Calculated properties

r2SCAN gives Sr4MgZn (No. 123) a resistivity times mean free path along worst axis of 24.9 ×10⁻¹⁶ Ω m².